parawollastonite-type cadmium metasilicate, +2% strain applied along the [010] axis; r2SCAN; energy relative to the unstrained cell: 2.622 meV/atom; uniaxial stress, positive in tension: 3.273 GPa